First-principles data

Crystal  System  Theory  Remark  Maximum energy along the proposed reaction path, relative to the separately adsorbed reactants [eV]
elementary step Al(C2H5)3Cl* + RuCl3* → Al(C2H5)2Cl* + Ru(C2H5)Cl3* on Al/Ru-terminated RuAl(110)  -  RPBE//rev-vdW-DF2  a bond is so stretched that an adsorbate may be little more than its pieces; the barrier may be far too high, as the path may not begin at the reactant's lowest pose; no saddle, as the path falls straight to the products  0.27
reaction Ni(tmeda)Cl* + AlH(CH3)2Cl* → NiH(tmeda)Cl* + Al(CH3)2Cl* on Al-terminated NiAl(100)  tmeda: tetramethylethylenediamine  optB88-vdW//rev-vdW-DF2  the same calculation in rev-vdW-DF2 missed its lab check; a bond is so stretched that an adsorbate may be little more than its pieces; the barrier may be far too high, as the path may not begin at the reactant's lowest pose; no saddle, as the path falls straight to the products  0.48
reaction HI* + F* → HF* + I* on Ru(0001) precovered with 11.8 F per nm²  periodic surface cell of 1.02 square nanometres  r2SCAN+rVV10//rev-vdW-DF2  the same calculation in rev-vdW-DF2 missed its lab check on clean surfaces' barriers; the barrier may be far too high, as the top wasn't joined to the reactant; a lower path, on which other bonds change too, may exist; no saddle, as the path falls straight to the products  0.23